Calculated properties

(Ag0.25Cu0.75)2ZnSiS4 (Pc), configurationally random alloy / hybrid DFT (HSE06) / gaps to the conduction edge at other points (near k = (0.42, 0.02, −0.44)): 3.37 eV
GeSnS (Ge content 37.5%) (Pnma), configurationally random alloy / hybrid DFT (HSE06) / gaps to the conduction edge at other points (Γ): 1.59 eV / gaps to the conduction edge at other points (near k = (0, 0.38, 0.22)): 1.65 eV / gaps to the conduction edge at other points (near k = (0, 0.48, 0.09)): 1.68 eV
Cu2ZnGe0.875Sn0.125S4 (I-42m), configurationally random alloy / hybrid DFT (HSE06) / gaps to the conduction edge at other points (zone-boundary point k = (0.5, 0.5, 0)): 1.80 eV
Ba4Nb1.5Ta0.5O9 (P6_3/m), configurationally random alloy / hybrid DFT (HSE06) / gaps to the conduction edge at other points (Γ): 5.47 eV